O vacancy whose neighbors include 2 N in place of 2 O, near the interface of a-HfO2 on a-In2O3, a-In2O3 side of interface 1, d = 2.4 Å by hybrid DFT (HSE06) (remark: one site in one model; shallow levels aren't counted; the defect moves or rebonds away from this site; a more oxidized form may be more stable) -> stable charge state q at E_F = E_V (amorphous In2O3) 6 e, stable defect charge for the Fermi level at the bottom of the conduction band of amorphous In2O3 5 e